Computed values

## Ce₂W₉O₂₇ in No. 10
r²SCAN results
formation energy from the elements: -2.5 eV per atom

## GeSb₂As₂Te₄ in No. 156
vdW-DF3-opt2 results
formation energy from the elements: 0.0 eV per atom

## Sr₃Ni₂O₆ in No. 15
r2SCAN+U results
formation energy from the elements: -2.1 eV per atom

## Be₂NF in No. 46
PBE results
formation energy from the elements: -1.8 eV per atom

## CaScSi in I4/mmm
r²SCAN results
formation energy from the elements: -0.6 eV per atom

## V₂SbAsO₆ in No. 146
r²SCAN results
formation energy from the elements: -2.0 eV per atom

## (H3O)Cl2 in C2/m
r2SCAN+D4 results
formation energy from the elements: -0.8 eV per atom

## mercury(I) chloride (HgCl) in No. 14
r2SCAN+rVV10 results
formation energy from the elements: -0.7 eV per atom
experimental value: HgCl (calomel, I4/mmm): formation enthalpy -0.6861 eV/atom (298 K)

## AlHSe in No. 62
r2SCAN+rVV10 results
formation energy from the elements: -0.6 eV per atom

## Mg₂Cu₃Al in No. 166
r²SCAN results
formation energy from the elements: -0.2 eV per atom

## ScRuPdAl in F-43m
r²SCAN results
formation energy from the elements: -0.9 eV per atom

## CaFe4Au3O12 in Im-3
r²SCAN results
formation energy from the elements: -1.3 eV per atom

## Pm₃Ta₂N₆ in No. 139
r²SCAN results
formation energy from the elements: -1.6 eV per atom

## TlLuZr3S8 in P-3m1
r2SCAN+rVV10 results
formation energy from the elements: -1.7 eV per atom

## LiV₄C₄ in No. 87
r²SCAN results
formation energy from the elements: -0.5 eV per atom

## Ca₂Hf₅O₁₂ in No. 1
PBE results
formation energy from the elements: -3.4 eV per atom

## GdNiP in No. 109
r²SCAN results
formation energy from the elements: -1.3 eV per atom

## NiReO₄ in No. 14
r²SCAN results
formation energy from the elements: -1.5 eV per atom

## Pa₂USn in No. 123
r²SCAN results
formation energy from the elements: -0.2 eV per atom

## TlCdO₂Cl in No. 166
rev-vdW-DF2 results
formation energy from the elements: -0.9 eV per atom

## Hf₆Zr₂C in No. 225
r²SCAN results
formation energy from the elements: -0.2 eV per atom

## Li4PrZnSb3 in R3m
r²SCAN results
formation energy from the elements: -0.8 eV per atom

## LiTl3F6 in Fm-3m
HSE06 results
formation energy from the elements: -2.1 eV per atom

## MnSbTe in No. 198
r²SCAN results
formation energy from the elements: -0.3 eV per atom

## HfO(OH)Cl in No. 156
r²SCAN results
formation energy from the elements: -2.4 eV per atom

## CaMgCu2P2 in P-3m1
r²SCAN results
formation energy from the elements: -0.7 eV per atom

## Tl₃Fe₃O₃(AsO₄)₂ in No. 5
r²SCAN results
formation energy from the elements: -1.4 eV per atom

## CdMnVO₄ in No. 74
r2SCAN+U results
formation energy from the elements: -2.0 eV per atom

## orthorhombic La₂CoO₄ in No. 64
r2SCAN+U+rVV10 results
formation energy from the elements: -3.0 eV per atom

## ThPd₂Al₃ in No. 191, spin polarization neglected
PBE results
formation energy from the elements: -0.8 eV per atom

## Fe2Hf3Ta2O13 in C2/m
PBE results
formation energy from the elements: -2.6 eV per atom

## yttrium(III) chloride (YCl₃) in No. 176
vdW-DF-cx results
formation energy from the elements: -2.5 eV per atom
experimental value: YCl3 (CrCl3 type, C2/m): formation enthalpy -232.7 kcal/mol (298 K)